Calculated properties

According to DFT-r2SCAN, Lu2Si2S7 (C2/m, #12) has a Debye temperature derived from elastic moduli of 317.2 K.
According to DFT-PBEsol, the rubidium zinc cobalt hydride RbZnCoH6 (P312, #149) has a Debye temperature derived from elastic moduli of 330.2 K.
According to PET-OMat-S (machine-learned potential), InB3SbAs3 (P1, #1) has a Debye temperature derived from elastic moduli of 395.2 K.
According to DFT-HSE06, intermetallic Mo2RhNi (P4/mmm, #123) has a Debye temperature derived from elastic moduli of 493.2 K.
At the EAM (force field) level, Co2Pd3Pt3 (Fmmm) (remark: not the ground state) shows a Debye temperature derived from elastic moduli of 307.4 K.
At the DFT-r2SCAN level, the barium scandium silver telluride BaScAgTe3 (Cmcm, #63) shows a Debye temperature derived from elastic moduli of 198.6 K.
According to DFT-PBEsol, KMn2Br7 (Cmmm) (remark: not the ground state) has a Debye temperature derived from elastic moduli of 109.7 K.
According to DFT-r2SCAN, intermetallic MoNi2Ga (P4/mmm, #123) has a Debye temperature derived from elastic moduli of 443.0 K.
At the PET-OMat-S (machine-learned potential) level, the nickel zinc arsenide NiZnAs (P4/nmm, #129) shows a Debye temperature derived from elastic moduli of 319.1 K.
According to PET-OMat-S+D3(BJ) (machine-learned potential), Ga5NPAs3 (Cm, #8) has a Debye temperature derived from elastic moduli of 376.5 K.
At the DFT-r2SCAN level, intermetallic Zr2Ti2Zn (Cmmm, #65) shows a Debye temperature derived from elastic moduli of 308.9 K.
At the DFT-r2SCAN level, intermetallic MoPtAu (Cmmm, #65) (at the lattice parameters of MoPdPt) shows a Debye temperature derived from elastic moduli of 329.5 K.
At the vdW-DF-cx level, the calcium tin sulfide CaSnS2 (P4/mmm, #123) shows a Debye temperature derived from elastic moduli of 337.0 K.
According to DFT-r2SCAN, NbRuCoGa (F-43m) has a Debye temperature derived from elastic moduli of 395.5 K.
At the DFT-r2SCAN level, intermetallic Sc3Au2Zn2Sn2 (Cm, #8) shows a Debye temperature derived from elastic moduli of 278.1 K.
According to DFT-PBEsol, the silver cadmium chloride Ag2CdCl4 (C2/m, #12) has a Debye temperature derived from elastic moduli of 160.9 K.